When (La, Nb)-codoped t-HfO2 (P42/nmc) with dopants on 3.12% and 3.12% of cation sites, respectively (unstressed, disorder represented by a single Hf30LaNbO64 quasirandom cell) is calculated with r2SCAN+rVV10 (remark: the tetragonal cell is distorted, and is tetragonal only on average), the mean Z* of La is 4.24 e, the mean Z* of Hf is 5.24 e, the mean Z* of Nb is 5.90 e and the mean Z* of O is -2.61 e.
We ran r2SCAN on an O atom (bonded to 2 In and 1 Ga; 3.22 Å from the defect) at interstitial H (charge +1; as a hydroxyl; nearest metals In at 2.5 Å, In at 2.7 Å, Zn at 2.7 Å, In at 2.9 Å and In at 3.1 Å) in amorphous indium gallium zinc oxide with an atomic ratio of In:Ga:Zn = 10:1:1 (remark: such values missed their lab check; a learned potential made the glass) and found that its ¹⁷O C_Q is 4.60 MHz and its EFG tensor asymmetry is 0.59.